- diamond-cubic Ge [Fd-3m], Mg on Ge's site, charge -2: DFT (PBEsol) (remark: the host's gap nearly or wholly closes in this functional; sensitive to a small gap between the defect's levels) stretching force constant between magnesium and each of its 4 nearest germanium atoms 6.3 eV/Å²